According to r²SCAN, an interstitial O2 molecule in amorphous In-Ga oxide (In:Ga = 1:5) (remark: a learned potential made the glass; not checked against measurements, and a related check on crystals missed) has a s.d. of the 0/-2 charge transition level (CTL) among sites beside voids of 0.12 eV, a s.d. of the 0/-1 charge transition level (CTL) among sites beside voids of 0.28 eV and a s.d. of the -1/-2 charge transition level (CTL) among sites beside voids of 0.14 eV.